Computed values

r²SCAN run on WFe4Be2Si in I4/mcm finished: maximum local magnetic moment = 2.55 Bohr magnetons, μ_0M_s = 1.21 T, modulus of the electron spin polarization P(E_F) = 19 %, min(E_non-FM) − E_FM = 23.5 meV per magnetic atom
r2SCAN+rVV10 run on triclinic Ag2Be2SnS5 (silver beryllium tin sulfide) in P1 finished: crystal density = 4.39 g/cm³, energy relative to competing phases = 53 meV atom⁻¹, energy of cohesion = 3.94 eV per atom
r²SCAN run on orthorhombic LiClO4 in Pnma finished: net spin moment = 0.0 μB/atom
r2SCAN+rVV10 run on monoclinic LaRuF7 (lanthanum ruthenium fluoride) in P2_1 finished: crystal density = 4.42 g/cm³, energy relative to competing phases = 13 meV atom⁻¹, energy of cohesion = 5.00 eV per atom